Computed values

When a surface O atom (bonded to 3 Hf, and to Ta of the adsorbate; 0.3 Å below the adsorbate-free surface's top heavy atom) beside the adsorbed product of the step Ta(NMe2)5 → Ta(NMe2)4* + NMe2* on bare monoclinic-phase HfO2 (-111) substrate (coverage 0.76 per nm²) is calculated with r2SCAN+rVV10 (remark: the product may have lower forms), the shortest O–Hf bond length is 2.25 Å, the longest O–Hf bond is 2.40 Å and the bond length between surface O and adsorbate Ta is 2.17 Å.